First-principles data

## model SiOCH: methylated a-SiO2, 2.8 Si-CH3 nm⁻², 1.4 OH nm⁻², reaction O-[C3H9Si]* + RuCpEt(CO)2 → O-Ru(C5H5)(CO)2* + [C3H9Si]Et (RuCpEt(CO)2 = dicarbonyl(cyclopentadienyl)(ethyl)ruthenium) at a full inhibitor layer of (dimethylamino)trimethylsilane (bound by SiMe3(NMe2) + H* → SiC3H9* + C2H7N; 0.7 per nm²), 1.45 nm² surface unit cell
r2SCAN+rVV10 results
remark: a spectator ligand has slipped on or left its metal; one patch of a glass that a learned potential made; the slab may have a lower form
reacting Si···C separation at the transition state: 2.45 Å
reacting Ru···O separation at the transition state: 2.19 Å
reacting Si···O separation at the transition state: 1.88 Å
reacting Ru···C separation at the transition state: 2.26 Å

## a-Al2O3 with an OH site density of 7.2 sites/nm², reaction O-[C3H9Si]* + AlMe2(OiPr) → O-AlMe(OiPr)* + [C3H9Si]Me (AlMe2(OiPr) = isopropoxodimethylaluminium) at a full inhibitor layer of (dimethylamino)trimethylsilane (bound by SiMe3(NMe2) + H* → SiC3H9* + C2H7N; 2.7 per nm²), 1.11 nm² surface unit cell
r2SCAN+rVV10 results
remark: one patch of a glass that a learned potential made; the slab has a lower form
reacting Si···C separation at the transition state: 2.11 Å
reacting Al···O separation at the transition state: 1.75 Å
reacting Si···O separation at the transition state: 1.95 Å
reacting Al···C separation at the transition state: 2.15 Å